compound, case, method, remark, energy of the segregated solute minus that of the solute on a substitutional site in bulk RhAl [eV]
"RhAl (CsCl prototype), Σ5 (310)[001] symmetric tilt GB, Cl on Al site", "substitutional at the most compressed Al site, one solute per 0.84 nm²", r2SCAN, not checked against measurements, 0.38